Simulation summary

Q: What does vdW-DF3-opt1 give for the (100) surface of BaPtIn3 [P4/nmm] (4.8 Å film)?
A: The WF is 3.28 eV.

Task: estimate the r2SCAN result for LiAg2Cl3 [I4/mmm].
Answer: mean atomic volume 20.3 A^3/atom